First-principles data

orthorhombic Zn₂AlO₂N [#36], V_{N} center, assuming phase equilibrium with the bulk decomposition products by r²SCAN with HSE06 band edges (remark: further charges may be stable) → formation energy with Fermi level in mid gap 2.39 eV
monoclinic K₂Si₂O₅ (potassium disilicate) [#9], Hᵢ center, growth conditions most conducive to defect formation by r²SCAN with HSE06 band edges → formation energy with Fermi level in mid gap 0.83 eV
tetragonal BaZnAsF [#129], V_{Zn} center, growth conditions most conducive to defect formation by r²SCAN with HSE06 band edges → formation energy with Fermi level in mid gap 1.00 eV
α-BaZn2As2 [Pnma], Li on Zn's site, site 4c at 0.1 0.25 0.05, in the growth that favours it most by r²SCAN with HSE06 band edges → formation energy with Fermi level in mid gap -0.34 eV
monoclinic KAgHfTe₂Se [#11], V_{Hf} center, growth conditions most conducive to defect formation by r²SCAN+rVV10 with HSE06 band edges (remark: further charges may be stable) → formation energy with Fermi level in mid gap 1.55 eV
BaHf2O5 [C2/m], interstitial H, in the growth that favours it most by r²SCAN with HSE06 band edges → formation energy with Fermi level in mid gap 0.46 eV
tetragonal PtS (platinum(II) sulfide) [#84], Cuᵢ center, growth conditions most conducive to defect formation by r²SCAN with HSE06 band edges → formation energy with Fermi level in mid gap 1.19 eV
MgO (magnesium oxide), Tm_{Mg} center, growth conditions most conducive to defect formation by r²SCAN with HSE06 band edges (remark: further charges may be stable) → formation energy with Fermi level in mid gap 0.05 eV
monoclinic BaPt₂P₃ [#14], Se_{P} center, 4e site at (0.07, 0.12, 0.57), most favorable growth conditions for the defect by r²SCAN with HSE06 band edges → formation energy with Fermi level in mid gap 1.31 eV
monoclinic MgBe₂S₃ [#9], Hᵢ center, growth conditions most conducive to defect formation by r²SCAN with HSE06 band edges → formation energy with Fermi level in mid gap 1.98 eV
hexagonal KNbS₂ [#194], N_{S} center, growth conditions most conducive to defect formation by r²SCAN with HSE06 band edges → formation energy with Fermi level in mid gap 2.13 eV
monoclinic LaAs₂ (lanthanum diarsenide) [#14], Ge_{As} center, 4e site at (0.28, 0.62, 0.45), most favorable growth conditions for the defect by r²SCAN+rVV10 with HSE06 band edges → formation energy with Fermi level in mid gap 0.91 eV
Ba4Ga2O7 [P21/c], O vacancy, site 4e at 0.01 0.66 0.18, in the growth that favours it most by r²SCAN with HSE06 band edges (remark: further charges may be stable) → formation energy with Fermi level in mid gap -0.25 eV
tetragonal Cd₄BeS₅ [#82], S_{Cd} center, growth conditions most conducive to defect formation by r²SCAN with HSE06 band edges (remark: further charges may be stable) → formation energy with Fermi level in mid gap 1.80 eV
hexagonal Rb₂Se₂ [#189], V_{Se} center, 2e site at (0, 0, 0.3), most favorable growth conditions for the defect by r²SCAN+rVV10 with HSE06 band edges → formation energy with Fermi level in mid gap 0.30 eV
CuHg2AlS4 [I-4], Cu on Hg's site, site 2b at 0 0 0.5, in the growth that favours it most by r²SCAN with HSE06 band edges (remark: further charges may be stable) → formation energy with Fermi level in mid gap 0.31 eV